First-principles data

1. dried amorphous SiO2, with strained, exposed Si and 1.4 free OH per nm², C atom (bonded to 3 H and Si; C-Si 1.87 Å; one of 5 alike) of intact adsorbed SiMe3(NHSiMe3), coverage 0.69 per nm²: PBEsol ΔSCF on r2SCAN+rVV10 geometries (remark: not checked against measurements; one small patch, and a learned potential made the glass; the surface is metastable, as it has a lower form) core-level C 1s binding-energy shift (relative to C bonded to 3 H and Si in gaseous SiMe3(NHSiMe3)) 1.03 eV
2. bare Ru(0001), C atom (in CH3N; bonded to 3 H and N) of the adsorbed product of the step NMe2* → NMe* + CH3* (earlier: NMe2 is adsorbed alone), coverage 0.99 per nm²: PBEsol ΔSCF on r2SCAN+rVV10 geometries (remark: not checked against measurements; the product may have lower forms) core-level C 1s binding-energy shift (relative to C bonded to 3 H and N in gaseous HNMe2, after adding the adsorbate-free surface's work function) -1.11 eV
3. hydrogen-passivated Si(100)-2×1 surface with a single H on every dimer atom, C atom (in C2H6N; bonded to 3 H and N; one of 2 alike) of the adsorbed product of the step Si-H* + HfCp(NMe2)3 → Si-NMe2* + HfH(C5H5)(NMe2)2, adsorbed at a surface density of 0.85 × 10¹⁴ per cm²: HSE06 ΔSCF on r2SCAN+rVV10 geometries (remark: not checked against measurements; the product may have lower forms) C 1s core-level shift (CLS) from the C site with 3 H and one N as bonded neighbors in gas-phase Hf(C5H5)(NMe2)3 -0.64 eV
4. hydroxylated monoclinic HfO2(-111), with 2.3 terminal OH and 2.3 bridging OH per nm², C atom (in C3H9HfNO; bonded to 3 H and C) of the adsorbed product of the step (O)2Hf(NEtMe)2* + H2O → (O)2Hf(NEtMe)(OH)* + HNEtMe (earlier: Hf(NEtMe)4 binds at O-H and loses NEtMe as HNEtMe, then the grafted group loses NEtMe as HNEtMe to another O-H), coverage 0.76 per nm²: HSE06 ΔSCF on r2SCAN+rVV10 geometries (remark: not checked against measurements; the product may have lower forms) ΔBE(C 1s) vs. C bonded to 3 H and 1 C in Hf(NEtMe)4(g) 0.07 eV
5. amorphous Al2O3 bearing 7.2 fluorine atoms per square nanometer, C atom (bonded to O and Co; C-O 1.15 Å, C-Co 1.73 Å) of intact adsorbed CoCp(CO)2, adsorbed at a surface density of 0.90 × 10¹⁴ per cm²: PBEsol ΔSCF on r2SCAN+rVV10 geometries (remark: not checked against measurements; one small patch, and a learned potential made the glass; the surface is metastable, as it has a lower form; a bond of the surface opens) core-level C 1s binding-energy shift (relative to C bonded to O and Co in gaseous CoCp(CO)2) 0.60 eV
6. clean (110) surface of molybdenum, C atom (in CH3S; bonded to 3 H and S) of reacted MeSH (split into CH3S (on Mo) and H (on Mo)), adsorbed at a surface density of 0.89 × 10¹⁴ per cm²: PBEsol ΔSCF on r2SCAN+rVV10 geometries (remark: not checked against measurements; other products may be lower) core-level C 1s binding-energy shift (relative to C bonded to 3 H and S in gaseous MeSH, after adding the adsorbate-free surface's work function) -1.97 eV